DFT results

[MACE-MPA-0 (machine-learned potential)] Cs2SiCl6 (No. 225): longitudinal wave velocity of the polycrystalline aggregate = 2.210 km/s, S-wave velocity of the polycrystalline material = 1.282 km/s, Debye temperature derived from elastic moduli = 133.9 K
[mBEEF] Pb4SbBiO (I4mm): ΔH_f = -0.24 eV atom⁻¹
[CAM-B3LYP] Ga2AsSb (No. 8), -1.5% [100] uniaxial strain: calculated band gap E_g = 3.00 eV; vs experiment: unstrained GaAs0.5Sb0.5 (alloy, F-43m): band gap = 0.81 eV
[OFR2] CuPt-ordered Ga2AsP: average volume per atom = 21.2 A^3/atom